Simulation summary

| crystal | space group | method | formation energy [eV per atom] |
|---|---|---|---|
| Ba3Sr6Mg6Cu6As4P8 | C2/m | HSE06 | -0.97 |
| triclinic thallium tungsten oxide Tl₂WO₆ | P1̄, #2 | HSE06 | -1.26 |
| monoclinic zinc uranium oxide ZnUO₄ | P2₁/c, #14 | r2SCAN | -2.69 |
| cubic strontium palladium oxide SrPd₃O₄ | Pm3̄n, #223 | r2SCAN+rVV10 | -1.36 |
| orthorhombic NaLi₃Mg₆W₁₀N₂₀ | Pmm2, #25 | r2SCAN | -0.93 |
| monoclinic hafnium nitride Hf₉N₁₀ | C2/m, #12 | r2SCAN | -1.89 |
| Bi3Sb2Br2F13 | Cc | r2SCAN+D4 | -2.32 |
| tetragonal Bi₂ZnB₂O₇ | P4̄2₁m, #113 | HSE06+D3 | -1.86 |
| hexagonal barium titanium tin sulfide Ba₃TiSnS₇ | P6₃, #173 | r2SCAN | -1.79 |
| tetragonal scandium tantalum nitride Sc₇Ta₂N₇ | P4/nmm, #129 | r2SCAN | -1.87 |
| trigonal vanadium zinc carbide V₄Zn₂C₃ | P3̄m1, #164 | r2SCAN | -0.45 |
| rhombohedral radium bismuth telluride RaBi₂Te₄ | R3̄m, #166 | r2SCAN+rVV10 | -0.69 |
| tetragonal barium osmium boride BaOs₂B₂ | I4/mmm, #139 | r2SCAN | -0.26 |
| trigonal hafnium indium gallium boride Hf₃InGaB₃ | P321, #150 | r2SCAN | -0.73 |
| hexagonal Li-Ir compound LiIr | P6₃/mmc, #194 | r2SCAN+rVV10 | -0.20 |
| monoclinic potassium sulfide KS₄ | C2, #5 | r2SCAN+rVV10 | -0.48 |